The V_Te⁰ defect (site 4 of 6) in monoclinic CsSiTe₃ (No. 9) (40-atom supercell) was studied in DFT-r2SCAN, where its mean outward shift of the defect site's first shell of neighbours equals -0.348 Å and its largest shift of a host atom equals 0.508 Å.
Within DFT-r2SCAN, the Pt_Sb⁰ defect (site 2 of 3) in tetragonal Sr₂PtNi₃Sb₄ (No. 115) (30-atom supercell) is found to have a mean outward shift of the defect site's first shell of neighbours of -0.013 Å and a largest shift of a host atom of 0.116 Å.
The V_Hf⁰ defect in monoclinic HfTiSe₃Te (No. 6) (24-atom supercell) was studied in r2SCAN+D3(BJ) (remark: doubtful: the cell, or its vacuum, may be too small for this result), where its mean outward shift of the defect site's first shell of neighbours equals -0.002 Å and its largest shift of a host atom equals 0.536 Å.
Within DFT-r2SCAN, the V_Ta⁰ defect (14-fold site) in hexagonal Ta₄Cu₃ (No. 191) (28-atom supercell) is found to have a mean outward shift of the defect site's first shell of neighbours of -0.089 Å and a largest shift of a host atom of 1.151 Å.
The V_Cu⁰ defect in tetragonal Ca₂IrCuN (No. 123) (30-atom supercell) was studied in DFT-r2SCAN, where its mean outward shift of the defect site's first shell of neighbours equals 0.011 Å and its largest shift of a host atom equals 0.028 Å.
The V_Ti⁰ defect (site 1 of 2) in orthorhombic Ti₃Ir (No. 71) (36-atom supercell) was studied in DFT-r2SCAN, where its mean outward shift of the defect site's first shell of neighbours equals 0.002 Å and its largest shift of a host atom equals 0.089 Å.
The V_Ag⁰ defect in tetragonal Ag₄Br₃I (No. 121) (32-atom supercell) was studied in DFT-r2SCAN, where its mean outward shift of the defect site's first shell of neighbours equals -0.113 Å and its largest shift of a host atom equals 0.299 Å.
The V_Cu⁰ defect (site 3 of 6) in monoclinic Cu₁₁Ga₃ (No. 6) (28-atom supercell) was studied in DFT-r2SCAN, where its mean outward shift of the defect site's first shell of neighbours equals -0.024 Å and its largest shift of a host atom equals 0.085 Å.